Simulation summary

Compound & System & Method & Remark & Result \\
\hline
F adatom layer on CoSi(100) terminated by both Co and Si atoms & 1.17 nm² cell & r2SCAN+rVV10//rev-vdW-DF2 & not checked against measurements; the surface itself rearranges; at best metastable in rev-vdW-DF2; the energy of spin polarization is rev-vdW-DF2's; the slab's lower magnetic state isn't used & E_f per adsorbate at 7.7 nm⁻² (average, referenced to F2(g)) -3.69 eV \\
SiF-covered Si/Ti-terminated C54-TiSi2(131) (a < b < c setting) & 1.11 nm² cell & rev-vdW-DF2 & not checked against measurements & average formation energy ΔE_form per adsorbed species at 3.6 adsorbates/nm², with gaseous HF, SiH4 and H2 as references -1.82 eV; average formation energy ΔE_form per adsorbed species at 5.4 adsorbates/nm², with gaseous HF, SiH4 and H2 as references -1.77 eV; average formation energy ΔE_form per adsorbed species at 7.2 adsorbates/nm², with gaseous HF, SiH4 and H2 as references -1.65 eV; average formation energy ΔE_form per adsorbed species at 9.0 adsorbates/nm², with gaseous HF, SiH4 and H2 as references -1.58 eV; average formation energy ΔE_form per adsorbed species at 10.9 adsorbates/nm², with gaseous HF, SiH4 and H2 as references -1.47 eV; average formation energy ΔE_form per adsorbed species at 12.7 adsorbates/nm², with gaseous HF, SiH4 and H2 as references -1.34 eV \\
an adlayer of atomic P on Ni(111) & 0.85 nm² cell & optB88-vdW//rev-vdW-DF2 & not checked against measurements & E_f per adsorbate at 16.5 nm⁻² (average, referenced to PH3(g) and H2(g)) -0.84 eV; E_f per adsorbate at 18.9 nm⁻² (average, referenced to PH3(g) and H2(g)) -0.66 eV \\
an adlayer of atomic C on Si-terminated hexagonal MoSi2(10-11) & 1.07 nm² cell & optB88-vdW//rev-vdW-DF2 & not checked against measurements & E_f per adsorbate at 0.9 nm⁻² (average, referenced to CH4(g) and H2(g)) 1.59 eV \\
Cl overlayer of adatoms on Al-terminated Al3Ta(110) & 1.4 nm² cell & r2SCAN+rVV10//rev-vdW-DF2 & not checked against measurements; the surface itself rearranges; at best metastable in rev-vdW-DF2; lies above a mixture of thinner and denser layers in rev-vdW-DF2; may be far too high, as forms that rebuild the surface were set aside & E_f per adsorbate at 10.8 nm⁻² (average, referenced to Cl2(g)) -2.08 eV; E_f per adsorbate at 11.5 nm⁻² (average, referenced to Cl2(g)) -2.00 eV \\
Al-terminated γ-TiAl(110) bearing a NH2 adlayer & 1.37 nm² cell & RPBE//rev-vdW-DF2 & not checked against measurements; the surface itself rearranges; at best metastable in rev-vdW-DF2 & E_f per adsorbate at 13.1 nm⁻² (average, referenced to NH3(g) and H2(g)) -0.02 eV; E_f per adsorbate at 16.1 nm⁻² (average, referenced to NH3(g) and H2(g)) 0.25 eV \\
an adlayer of SiH on Ru(10-15) & 1.35 nm² cell & optB88-vdW//rev-vdW-DF2 & - & E_f per adsorbate at 0.7 nm⁻² (average, referenced to SiH4(g) and H2(g)) -2.31 eV; E_f per adsorbate at 5.9 nm⁻² (average, referenced to SiH4(g) and H2(g)) -2.06 eV; E_f per adsorbate at 8.9 nm⁻² (average, referenced to SiH4(g) and H2(g)) -1.83 eV; E_f per adsorbate at 10.3 nm⁻² (average, referenced to SiH4(g) and H2(g)) -1.78 eV; E_f per adsorbate at 11.8 nm⁻² (average, referenced to SiH4(g) and H2(g)) -1.72 eV; E_f per adsorbate at 13.3 nm⁻² (average, referenced to SiH4(g) and H2(g)) -1.51 eV \\
an adlayer of atomic Ta on N-terminated ε-TaN(10-11) & 1.12 nm² cell & rev-vdW-DF2 & not checked against measurements; at best metastable in rev-vdW-DF2 & integral formation energy per adsorbate at 15.2 nm⁻², Ta(s) reference 0.56 eV; integral formation energy per adsorbate at 16.1 nm⁻², Ta(s) reference 0.78 eV \\
NH* on Si-terminated PtSi(011) (axis setting b < a < c) & 1.58 nm² cell & rev-vdW-DF2 & not checked against measurements; the surface itself rearranges; lies above a mixture of thinner and denser layers in rev-vdW-DF2; may be far too high, as forms that rebuild the surface were set aside & E_f per adsorbate at 2.5 nm⁻² (average, referenced to NH3(g) and H2(g)) 0.39 eV \\
an adlayer of NH on N/Ti-terminated TiN(100) & 1.07 nm² cell & rev-vdW-DF2 & not checked against measurements & E_f per adsorbate at 0.9 nm⁻² (average, referenced to NH3(g) and H2(g)) 0.63 eV; E_f per adsorbate at 3.7 nm⁻² (average, referenced to NH3(g) and H2(g)) 0.72 eV \\
CH adsorbed on Al/Sc-terminated Al3Sc(111) & 1.16 nm² cell & rev-vdW-DF2 & not checked against measurements; the surface itself rearranges; may be far too high, as forms that rebuild the surface were set aside & E_f per adsorbate at 8.6 nm⁻² (average, referenced to CH4(g) and H2(g)) 1.18 eV; E_f per adsorbate at 9.5 nm⁻² (average, referenced to CH4(g) and H2(g)) 1.21 eV \\
acetylacetonate adsorbed on Mo(111) & 1.55 nm² cell, acac: acetylacetonate & optB88-vdW//rev-vdW-DF2 & not checked against measurements & average formation energy ΔE_form per adsorbed species at 0.6 adsorbates/nm², with gaseous CH4, H2O and H2 as references 2.17 eV; average formation energy ΔE_form per adsorbed species at 1.9 adsorbates/nm², with gaseous CH4, H2O and H2 as references 2.07 eV; average formation energy ΔE_form per adsorbed species at 2.6 adsorbates/nm², with gaseous CH4, H2O and H2 as references 2.26 eV; average formation energy ΔE_form per adsorbed species at 3.2 adsorbates/nm², with gaseous CH4, H2O and H2 as references 2.52 eV; average formation energy ΔE_form per adsorbed species at 3.9 adsorbates/nm², with gaseous CH4, H2O and H2 as references 2.85 eV \\
atomic C adlayer on the Ni/Si-terminated NiSi(010) surface (b < a < c) & 1.16 nm² cell & optB88-vdW//rev-vdW-DF2 & not checked against measurements; the surface itself rearranges & E_f per adsorbate at 8.7 nm⁻² (average, referenced to CH4(g) and H2(g)) 2.28 eV; E_f per adsorbate at 10.4 nm⁻² (average, referenced to CH4(g) and H2(g)) 2.36 eV; E_f per adsorbate at 11.3 nm⁻² (average, referenced to CH4(g) and H2(g)) 2.43 eV \\
Si-terminated NbSi2(10-12) with an adlayer of CH3C & 1.53 nm² cell & rev-vdW-DF2 & not checked against measurements & E_f per adsorbate at 0.7 nm⁻² (average, referenced to CH4(g) and H2(g)) 1.33 eV; E_f per adsorbate at 2.6 nm⁻² (average, referenced to CH4(g) and H2(g)) 1.42 eV; E_f per adsorbate at 3.9 nm⁻² (average, referenced to CH4(g) and H2(g)) 1.54 eV; E_f per adsorbate at 4.6 nm⁻² (average, referenced to CH4(g) and H2(g)) 1.65 eV \\
OH adsorbed on Si/Ti-terminated Ti5Si3(0001) & 1.44 nm² cell & optB88-vdW//rev-vdW-DF2 & not checked against measurements; the surface itself rearranges; its magnetic state may differ from rev-vdW-DF2's; the program warned about an electronic state & E_f per adsorbate at 10.4 nm⁻² (average, referenced to H2O(g) and H2(g)) -1.29 eV; E_f per adsorbate at 14.6 nm⁻² (average, referenced to H2O(g) and H2(g)) -1.12 eV \\
rhodium (111) substrate carrying an adsorbed layer of atomic hydrogen & 1.01 nm² cell & RPBE//rev-vdW-DF2 & - & E_f per adsorbate at 13.9 nm⁻² (average, referenced to H2(g)) -0.34 eV; E_f per adsorbate at 15.9 nm⁻² (average, referenced to H2(g)) -0.34 eV; E_f per adsorbate at 19.9 nm⁻² (average, referenced to H2(g)) -0.21 eV; E_f per adsorbate at 23.8 nm⁻² (average, referenced to H2(g)) -0.13 eV \\
an adlayer of CHC on Si-terminated TaSi2(10-12) & 1.53 nm² cell & optB88-vdW//rev-vdW-DF2 & not checked against measurements & E_f per adsorbate at 0.7 nm⁻² (average, referenced to CH4(g) and H2(g)) 2.11 eV; E_f per adsorbate at 2.6 nm⁻² (average, referenced to CH4(g) and H2(g)) 2.26 eV; E_f per adsorbate at 3.9 nm⁻² (average, referenced to CH4(g) and H2(g)) 2.30 eV; E_f per adsorbate at 4.6 nm⁻² (average, referenced to CH4(g) and H2(g)) 2.46 eV \\
CH adsorbed on Ir(111) & 1.03 nm² cell & RPBE//rev-vdW-DF2 & - & E_f per adsorbate at 1.0 nm⁻² (average, referenced to CH4(g) and H2(g)) 0.82 eV; E_f per adsorbate at 3.9 nm⁻² (average, referenced to CH4(g) and H2(g)) 0.92 eV; E_f per adsorbate at 5.8 nm⁻² (average, referenced to CH4(g) and H2(g)) 1.00 eV; E_f per adsorbate at 7.8 nm⁻² (average, referenced to CH4(g) and H2(g)) 1.08 eV; E_f per adsorbate at 9.7 nm⁻² (average, referenced to CH4(g) and H2(g)) 1.18 eV; E_f per adsorbate at 11.6 nm⁻² (average, referenced to CH4(g) and H2(g)) 1.31 eV \\
an adlayer of atomic Cl on W(110) & 1.14 nm² cell & optB88-vdW//rev-vdW-DF2 & lies above a mixture of thinner and denser layers in rev-vdW-DF2 & E_f per adsorbate at 11.4 nm⁻² (average, referenced to Cl2(g)) -2.21 eV \\
an adlayer of NH on Si-terminated NiSi2(111) & 1.15 nm² cell & rev-vdW-DF2 & not checked against measurements; lies above a mixture of thinner and denser layers in rev-vdW-DF2 & E_f per adsorbate at 3.5 nm⁻² (average, referenced to NH3(g) and H2(g)) 0.27 eV \\
Al adatom layer on Al-terminated NiAl(100) & 1.0 nm² cell & optB88-vdW//rev-vdW-DF2 & not checked against measurements; lies above a mixture of thinner and denser layers in rev-vdW-DF2 & integral formation energy per adsorbate at 10.0 nm⁻², Al(s) reference -0.19 eV \\
an adlayer of BH on Co(0001) & 0.85 nm² cell & rev-vdW-DF2 & not checked against measurements & E_f per adsorbate at 1.2 nm⁻² (average, referenced to BH3(g) and H2(g)) -1.26 eV; E_f per adsorbate at 4.7 nm⁻² (average, referenced to BH3(g) and H2(g)) -1.54 eV; E_f per adsorbate at 7.1 nm⁻² (average, referenced to BH3(g) and H2(g)) -1.54 eV; E_f per adsorbate at 11.8 nm⁻² (average, referenced to BH3(g) and H2(g)) -1.49 eV; E_f per adsorbate at 14.1 nm⁻² (average, referenced to BH3(g) and H2(g)) -1.50 eV; E_f per adsorbate at 18.8 nm⁻² (average, referenced to BH3(g) and H2(g)) -1.47 eV \\
(110) facet of CsCl-type RuSi, Ru/Si-terminated, with adsorbed CN & 0.97 nm² cell & r2SCAN+rVV10//rev-vdW-DF2 & not checked against measurements; the surface itself rearranges; lies above a mixture of thinner and denser layers in rev-vdW-DF2 & average formation energy ΔE_form per adsorbed species at 7.2 adsorbates/nm², with gaseous CH4, NH3 and H2 as references 3.20 eV; average formation energy ΔE_form per adsorbed species at 9.3 adsorbates/nm², with gaseous CH4, NH3 and H2 as references 3.39 eV; average formation energy ΔE_form per adsorbed species at 10.3 adsorbates/nm², with gaseous CH4, NH3 and H2 as references 3.51 eV \\
CN adsorbed on Al/Rh-terminated RhAl(110) & 1.01 nm² cell & r2SCAN+rVV10//rev-vdW-DF2 & not checked against measurements & average formation energy ΔE_form per adsorbed species at 1.0 adsorbates/nm², with gaseous CH4, NH3 and H2 as references 2.41 eV; average formation energy ΔE_form per adsorbed species at 3.0 adsorbates/nm², with gaseous CH4, NH3 and H2 as references 2.38 eV; average formation energy ΔE_form per adsorbed species at 4.0 adsorbates/nm², with gaseous CH4, NH3 and H2 as references 2.39 eV; average formation energy ΔE_form per adsorbed species at 5.9 adsorbates/nm², with gaseous CH4, NH3 and H2 as references 2.58 eV; average formation energy ΔE_form per adsorbed species at 7.9 adsorbates/nm², with gaseous CH4, NH3 and H2 as references 2.80 eV; average formation energy ΔE_form per adsorbed species at 15.8 adsorbates/nm², with gaseous CH4, NH3 and H2 as references 4.42 eV \\